formula	space group	case	functional	remark	result
initially clean monoclinic WO3(001) with 0.9 O per nm² each replaced by 2 F	-	reaction O(surface) + 2 HF(g) → 2 F(surface) + H2O(g), 1.08 nm² surface cell	r2SCAN+rVV10	not checked against measurements	average ΔE of reaction over the coverage range from zero to the present coverage -0.96 eV
initially bare diamond(100), with symmetric dimers (2×1), then modified (added F: 2.0 per nm²)	-	recoil ejection of F from the surface, 5.804 eV primary knock-on atom F in the topmost position, 1 F–C bond to the slab, directed along the normal toward vacuum, 1.01 nm² cell, 0 K, one simulation	r2SCAN molecular dynamics	-	maximum restoring force F_max on F 4.36 eV/Å; upward shift of the fluorine atom where the force is largest 0.44 Å; ejection angle from the surface normal as the F clears the surface 14 deg; in-plane kinetic energy of F on leaving the surface 0.05 eV; total kinetic energy of the slab atoms at the moment the F comes clear 0.32 eV; maximum displacement magnitude among slab atoms when the F recoil has just cleared the surface 0.14 Å
Al(111) surface alloy with 25 at.% Cu in the outermost layer	-	-	r2SCAN+rVV10	the added element's arrangement is assumed	d-band center of surface-layer Cu relative to the Fermi level -3.31 eV
MgZn3Se4	P-43m	Re on Zn's site, an ordered alloy	hybrid DFT (HSE06)	spin-orbit coupling matters here, and is left out; less sure for a partly filled d or f shell; a charge may not be stable; the host's gap may be too narrow	(2+/3+) charge transition level above the VBM 0.05 eV; (2+/3+) charge transition level below the CBM 2.58 eV
F-terminated α-Al2O3(0001) (10.2 F/nm²)	-	ligand transfer F* + Al(CH3)3 → CH3* + AlF(CH3)2, which hands CH3 to a top Al atom (originally bonded to 2 O and 2 F; already with 1 CH3 in place of as many F), 1.37 nm² surface cell	RPBE//r2SCAN+rVV10	not checked against measurements; the starting surface has a lower form	adsorption energy before reaction (negative if bound) -0.27 eV
Si3H8* → SiH3SiH2* + SiH3* on Br-precovered, Si-terminated NbSi2(10-12) (6.5 Br/nm²)	-	surface cell area 1.53 nm²	rev-vdW-DF2	this method missed its lab check on clean surfaces' barriers; the surface itself rearranges; the layer rearranges into a higher form than its reference, and a lower one may exist; only an estimate, as no saddle converged	saddle-point energy with respect to the gaseous reactant 1.70 eV
pristine Co(0001)	-	C atom (bonded to H and 2 C, and to Co of the surface) of intact adsorbed MgCp2, adsorbate coverage of 1.19 per nm²	r2SCAN on r2SCAN+rVV10 geometries	partly dissociated, with a bond stretched by over 18%; at best metastable, as a reacted form is lower	Bader atomic charge q(C) in the electronic ground state -0.24 e; Bader atomic charge q(C) in the core-hole final state, hole charge counted -1.23 e; gain in QTAIM electron population of the adsorbate due to the core hole (exaggerates the charge transfer) 0.65
Si (001) (2×1 phase, H-capped elsewhere)	-	band of the antisymmetric Ge-H stretch of GeH3 bonded to Ge (2 modes per cell) at the reacting site after the step Ge2H6(g) → Ge2H5* + H* (at the two atoms of one dimer (bare Ge and bare Ge)), cell area 2.4 nm²	DFT (PBEsol)	the product may have lower forms	average bond length for the stretching mode 1.536 Å
initially bare cubic TaN(100), then modified (N replaced by 3 Cl: 5.2 per nm²)	-	recoil ejection of Cl from the surface, PKA: outermost Cl with 4 Cl–Ta bonds to the surface, direction: outward normal, cell: 0.77 nm², temperature: 0 K	DFT (r2SCAN)	not checked against measurements	unrelaxed removal energy of neutral Cl (all atoms fixed) 4.78 eV
amorphous In2O3	-	In atom (bonded to 5 O; 2.10 Å from the defect) at an O vacancy (charge +2; the missing O was bonded to 3 In; nearest metals In at 2.0 Å, In at 2.1 Å, In at 2.2 Å, In at 3.4 Å and In at 3.6 Å)	DFT (r2SCAN)	such values missed their lab check, which had only other elements; a learned potential made the glass	¹¹⁵In NMR quadrupolar coupling parameter C_Q -176 MHz; quadrupolar asymmetry parameter η_Q 0.74
bare GaN(10-10)	-	band of the antisymmetric C-H stretch of CH3 bonded to N (4 modes per cell) at the reacting site after the step SiMe3(NMe2) → SiMe3* + NMe2*, 1.0 nm² cell	r2SCAN+rVV10	the product may have lower forms	average bond length for the stretching mode 1.101 Å; bond-projected interatomic force constant in Cartesian coordinates 27.1 eV/Å²
a-InZnO (In:Zn = 1:2)	-	O atom (bonded to 4 Zn; 3.11 Å from the defect) at an O vacancy (charge +2; the missing O was bonded to 2 In and 2 Zn; nearest metals Zn at 1.7 Å, In at 2.2 Å, In at 2.3 Å, Zn at 2.9 Å and Zn at 3.2 Å)	DFT (r2SCAN)	not checked against measurements; a learned potential made the glass; without the cell's charged background, about 0.2 eV higher per unit of positive charge; with the core hole its sign may differ	initial-state chemical shift of the O 1s binding energy from its mean in the defect-free film -0.09 eV; initial-state oxygen 1s core-electron binding energy minus that of the same atom without the defect -0.46 eV